Within DFT-r2SCAN, Heusler HfNi2Sn is found to have a unit-cell parameter a of 6.222 angstrom, a crystallographic density D_x of 11.43 g/cm^3 and a mean NN distance of 2.694 angstrom. In the lab, HfNi2Sn (Fm-3m) shows a = 6.237 Å (AlCu2Mn type, powder) and a density of 11.35 g/cm³ (AlCu2Mn type, powder, X-ray density).
Within DFT-PBEsol, Al3PSb2 (space group No. 119) (+1.12% shear, axes [001] and [100]) (remark: without LO-TO splitting) is found to have an ω_max(Γ) of 380 cm-1.